First-principles data

Task: estimate the ωB97M-V/SMD//B3LYP-D4 result for the first intermediate in the aqueous oxidation of the In-As bond of In(OH)2(H2O)-AsH2 (a cluster model of InAs) by H2O2 with H3O⁺ (3 further explicit waters, etchant at 1 mol/L, its parts already together, multistep oxidation; at this point: with the bond whole and no new group other than water on the metal after the oxidant has split).
Answer: In-As Wiberg bond order (bond to the leaving group) 0.70, IAO charge on the central In atom 1.42 e and net atomic charge of the leaving As from IAO population analysis 0.84 e